[HSE06 on r2SCAN+rVV10 geometries] a free-standing (101) film of 8 cation layers cut from polar orthorhombic (Pca21) ZrO2, polar axis c, bare (remark: not checked against measurements; it may have no barrier to the lower form; only metastable): vacuum level at the polarization's positive face minus that at its negative face = -1.83 eV